Sr4Ti4O11 [Amm2], (111) surface, ending in half a plane of Ti over Sr2O5, 2 Ti and Sr2O5 by r2SCAN meta-GGA → work function Φ 2.5 eV
(0001)-oriented Co₃Cu₂Ho surface [#191], HoCu₂-terminated, with 3 Co beneath by r2SCAN meta-GGA → work function Φ 4.3 eV